DFT results

* Nb₃Pd₄ [I4/mmm, #139]: BLYP N(E) within ~0.2 eV of EF 0.927 states/eV per atom
* AlB2-type manganese diboride: r2SCAN (remark: not the ground state) N(E) within ~0.2 eV of EF 0.403 states/eV per atom, polycrystalline shear modulus in the Voigt-Reuss-Hill approximation 106.7 GPa, VRH-averaged elastic modulus E 261.1 GPa, C11 459.5 GPa, C44 85.67 GPa, largest local spin magnetic moment μ_spin 2.988 μB [measured: ordered moment = 2.6 μB (for Mn, 77 K)]
* Pt2Si3 [P63/mmc], at 8 GPa: TASK N(E) within ~0.2 eV of EF 0.207 states/eV per atom
* Ir3Co4Rh [P4mm]: PBEsol N(E) within ~0.2 eV of EF 1.265 states/eV per atom, spin polarisation in the vicinity of the Fermi level -13.92 %, largest local spin magnetic moment μ_spin 1.668 μB
* MoSb₂Ti₆ [P6̄2m, #189]: PBEsol N(E) within ~0.2 eV of EF 0.966 states/eV per atom
* Al₄CaLa [F4̄3m, #216]: LDA N(E) within ~0.2 eV of EF 0.651 states/eV per atom
* CrB₂ (chromium diboride) [R3̄m, #166]: LAK N(E) within ~0.2 eV of EF 0.347 states/eV per atom
* AlCu₂Rh [Pmm2, #25], (001) plane strained biaxially by -1%: HSE06 N(E) within ~0.2 eV of EF 0.279 states/eV per atom, strain energy per atom 2.540 meV atom⁻¹, mean in-plane stress (negative in compression) -3.036 GPa
* AgCo₄Ru₅ [P4/mmm, #123], [100] axis strained uniaxially by -2%: HSE06 N(E) within ~0.2 eV of EF 0.435 states/eV per atom, spin polarisation in the vicinity of the Fermi level -6.55 %
* Au₃InNi [I4mm, #107], (100) plane strained biaxially by -2%: r2SCAN N(E) within ~0.2 eV of EF 0.498 states/eV per atom, strain energy per atom -0.237 meV atom⁻¹, mean in-plane stress (negative in compression) 0.014 GPa
* Zr5Se4 [I4/m], +2% uniaxial strain along [110]: r2SCAN N(E) within ~0.2 eV of EF 0.611 states/eV per atom, strain energy per atom 2.062 meV atom⁻¹, uniaxial tensile stress (negative in compression) 1.454 GPa
* infinite-layer CaFeO₂ [P4/mmm, #123]: r²SCAN+SOC N(E) within ~0.2 eV of EF 0.293 states/eV per atom, largest local spin magnetic moment μ_spin 3.370 μB, maximum absolute site-resolved orbital moment m_orb 0.024 μB
* CdTa [Cmme, #67]: r²SCAN+rVV10 N(E) within ~0.2 eV of EF 0.448 states/eV per atom, avg. Fermi velocity vF 5.508 10⁵ m/s
* Pd₂Zn₃ [P3̄m1, #164], (0001) in-plane biaxial strain of +3%, no out-of-plane cell relaxation: TM N(E) within ~0.2 eV of EF 0.379 states/eV per atom, strain energy per atom 19.07 meV atom⁻¹, mean in-plane stress (negative in compression) 6.818 GPa
* AgS₂Te [Pmn2₁, #31], (010) plane strained biaxially by +2%: HISS+SOC N(E) within ~0.2 eV of EF 0.124 states/eV per atom
* Co₄Ni₅Pt [Amm2, #38], strained +1.8% in shear between [100] and [001]: PBEsol N(E) within ~0.2 eV of EF 1.083 states/eV per atom, spin polarisation in the vicinity of the Fermi level -67.91 %, largest local spin magnetic moment μ_spin 1.754 μB, strain energy per atom 1.742 meV atom⁻¹, shearing stress (τ) 2.816 GPa